a Ga dangling bond (backed by three N) near the interface of SiO2 on the polar faces of Al0.25Ga0.75N, 0.6 Å into the Al0.25Ga0.75N from interface 1, the metal face, (0001), of Al0.25Ga0.75N against SiO2, total charge 0, reaction: among the atoms of Ga• + NH3, a step that breaks Ga-N and N-H and forms Al-N and Ga-H | RPBE (remark: one path at one site in one model; an end point may not be fully relaxed; the path dips below its end; not checked against measurements) | energy of reaction (final minus initial state) 0.85 eV